Within r2SCAN, YLuTa$_{2}$O$_{8}$ [C2, No. 5] (+1.2% biaxial strain in the (001) plane) is found to have a longest distance from Y to its first shell of neighbours of 2.464 Å and a strain normal to the (001) plane of -1.024 %.